{"formula": "ordered MnGa0.5Al0.5", "sg": "Pmmm", "xc": "DFT-r2SCAN", "elastic constant (C44) [GPa]": 103, "elastic constant (C55) [GPa]": 71.3, "elastic constant (C66) [GPa]": 105}
{"formula": "SrAl2", "sg": "P4/nmm", "xc": "DFT-r2SCAN", "wavelength (dip in reflectance) [nm]": 400, "reflectance (dip in reflectance) [%]": 56}
{"formula": "ErNi4P2", "sg": "P42/mnm", "xc": "DFT-r2SCAN", "mean Bader charge (Er) [e]": 1.66, "mean Bader charge (Ni) [e]": -0.01, "mean Bader charge (P) [e]": -0.82}
{"formula": "In(TeO3)F", "sg": "P21/c", "xc": "r2SCAN+rVV10", "elastic constant (C44) [GPa]": 38.2, "elastic constant (C55) [GPa]": 13.9, "elastic constant (C66) [GPa]": 10.5, "elastic constant (C15) [GPa]": 8.6, "elastic constant (C25) [GPa]": 18.7, "elastic constant (C35) [GPa]": 15.1}